DFT results

Formula  Case  Theory  Remark  Minimum H(molecule)–Mo(surface) distance [Å]  q_Bader of the adsorbed molecule [e]
amorphous MoO3, OH coverage 4.1 nm⁻² (native MoOx model)  H2 adsorbed on a full inhibitor layer of 3-hexyne (bound by hexyne + H* → C6H11*; 2.7 per nm²), 1.46 nm² supercell  r2SCAN+rVV10  one patch of a glass that a learned potential made  3.19  0.00